Q: What does DFT-HSE06 give for NbRh (P4/mmm) (+2.4% shear strain between [100] and [001])?
A: The electronic density of states near the Fermi level (within about 0.2 eV) is 0.683 states/eV per atom, the average Fermi velocity is 7.192 10⁵ m/s, the strain energy is 3.391 meV per atom and the shear stress is 2.870 GPa.

Q: What does DFT-r2SCAN give for ordered In0.5Al0.5Zn (No. 123) (on the lattice of InAlSn2)?
A: The electronic density of states near the Fermi level (within about 0.2 eV) is 0.423 states/eV per atom, the average Fermi velocity is 11.16 10⁵ m/s, the directionally averaged bare plasma frequency is 9.386 eV, the free-carrier plasma energy in the ab plane is 9.974 eV, the ωp ∥ c is 8.082 eV and the directionally averaged resistivity–mean free path product is 7.611 10⁻¹⁶ Ω m².

Task: estimate the MS-PBEl result for Ta4Cr3 (No. 139) (on the lattice of Ta4Mo3).
Answer: electronic density of states near the Fermi level (within about 0.2 eV) 1.358 states/eV per atom

Q: What does TPSS give for Mn8CN (Fm-3m)?
A: The electronic density of states near the Fermi level (within about 0.2 eV) is 0.866 states/eV per atom, the spin polarization near the Fermi level is -13.44 % and the largest atomic spin magnetic moment is 3.738 μ_B.

Q: What does r²SCAN+rVV10 give for LaRhGa (C2/m) (on the lattice of LaCuGa)?
A: The electronic density of states near the Fermi level (within about 0.2 eV) is 0.708 states/eV per atom.

Task: estimate the DFT-PBEsol result for MgNbPt2 (No. 123).
Answer: electronic density of states near the Fermi level (within about 0.2 eV) 0.387 states/eV per atom, average Fermi velocity 6.054 10⁵ m/s, modulus of rigidity (Hill average) 96.70 GPa, E_Hill 245.3 GPa, stiffness matrix element C11 340.8 GPa and stiffness matrix element C12 73.10 GPa

Q: What does DFT-r2SCAN give for CrMn2Ga (No. 225) (+2.4% biaxial strain in the (001) plane) (remark: doubtful: the run may have ended in a false, metastable or unconverged electronic or spin state)?
A: The electronic density of states near the Fermi level (within about 0.2 eV) is 0.889 states/eV per atom, the average Fermi velocity is 3.745 10⁵ m/s, the spin polarization near the Fermi level is -40.25 %, the largest atomic spin magnetic moment is 3.929 μ_B, the strain energy is 0.027 meV per atom and the direction-averaged in-plane stress σip (positive for tension) is 0.040 GPa.

Q: What does WC give for MoNi2Al (No. 123)?
A: The electronic density of states near the Fermi level (within about 0.2 eV) is 0.778 states/eV per atom and the average Fermi velocity is 3.806 10⁵ m/s.

Q: What does DFT-r2SCAN give for Rh2Pd3 (No. 139) (remark: doubtful: the cells may be in different spin or electronic states, so their differences needn't come from the stated change)?
A: The electronic density of states near the Fermi level (within about 0.2 eV) is 1.757 states/eV per atom.

Task: estimate the DFT-PBEsol result for RuPt2AgAl2 (No. 115).
Answer: electronic density of states near the Fermi level (within about 0.2 eV) 0.701 states/eV per atom, modulus of rigidity (Hill average) 26.03 GPa, E_Hill 74.04 GPa, stiffness matrix element C11 178.1 GPa, stiffness matrix element C12 146.0 GPa and stiffness matrix element C13 147.2 GPa

Q: What does HSEsol give for NbWSSe3 (P3m1) (-1.6% biaxial strain in the (0001) plane)?
A: The electronic density of states near the Fermi level (within about 0.2 eV) is 0.398 states/eV per atom.

Task: estimate the OFR2 result for Hf2V3Pt (No. 166) (-0.75% uniaxial strain along [0001]).
Answer: electronic density of states near the Fermi level (within about 0.2 eV) 0.814 states/eV per atom, strain energy 0.844 meV per atom and uniaxial stress (tension positive) -1.820 GPa

Q: What does DFT-HSE06 give for Y2CuTe (No. 160)?
A: The electronic density of states near the Fermi level (within about 0.2 eV) is 0.649 states/eV per atom and the average Fermi velocity is 3.318 10⁵ m/s.

Q: What does DFT (LDA) give for MgLuPt2Al2 (No. 164)?
A: The electronic density of states near the Fermi level (within about 0.2 eV) is 0.443 states/eV per atom.

Q: What does GAM give for Hf5W (No. 123)?
A: The electronic density of states near the Fermi level (within about 0.2 eV) is 1.516 states/eV per atom, the modulus of rigidity (Hill average) is 54.57 GPa, the E_Hill is 142.3 GPa, the stiffness matrix element C11 is 192.1 GPa, the stiffness matrix element C12 is 78.62 GPa and the stiffness matrix element C13 is 104.6 GPa.

Q: What does GAM give for HfZrC (P3m1)?
A: The electronic density of states near the Fermi level (within about 0.2 eV) is 0.643 states/eV per atom, the average Fermi velocity is 3.203 10⁵ m/s, the modulus of rigidity (Hill average) is 61.51 GPa, the E_Hill is 160.6 GPa, the stiffness matrix element C11 is 303.7 GPa and the stiffness matrix element C12 is 62.66 GPa.